Formula; Symmetry; Case; Method; Remark; Result
Nb4B2SnS; Amm2; -; PBEsol; -; theoretical bandgap 0.0 eV
Sc3InBi2O4; Amm2; -; PBEsol; -; formation energy from the elements -2.2 eV per atom
NiRuHfSi2(100); #119; 3.8 Å film; HSE06; -; mean density of states in a window of roughly ±0.2 eV centred on E_F 0.297 states/eV per atom
Hf3Ge2; #127; germanium-site beryllium (Be_Ge), 1 in 12; HSEsol; -; mean density of states in a window of roughly ±0.4 eV centred on E_F 0.524 states/eV per atom
CoScGe; -; (10-10)-oriented slab, about 11 Å thick (on the ordered crystal's own axes), with Ti for the outermost Sc; r2SCAN; -; magnetic moment per atom 0.4 μ_B/atom
Ga2NP; #115; nitrogen-site arsenic (As_N), 1 in 8; HSE12s; -; "theoretical largest eigenvalue gap in the neighborhood of the Fermi level 1.437 eV; theoretical energy of the lowest unoccupied state relative to the highest occupied state 1.437 eV"
Zn8Cu3Ca3; #12; zinc-site magnesium (Mg_Zn) (5-fold site), 1 in 16; BEEF-vdW; doubtful: it includes the strain energy of another functional's geometry; substitutional energy 0.3 eV
Mg6Hg4S2TeSe7; #6; -; PBEsol; -; atomic volume 27 Å³ per atom
MoP2(100); #36; 7.8 Å film; HSE06; -; mean density of states in a window of roughly ±0.2 eV centred on E_F 0.455 states/eV per atom
Sn2Ga3CoSc3; #189; -; PBEsol; -; formation energy from the elements -0.6 eV per atom
Al2PAs; #166; neutral arsenic-site vacancy (V_As), 32-atom cell, from the pure elements; HSE06; doubtful: it includes the strain energy of another functional's geometry; formation energy E_f 0.9 eV
BaSn5Te6; C2/m; (010) surface, 20.4 Å film; rev-vdW-DF2; -; electron affinity 4.4 eV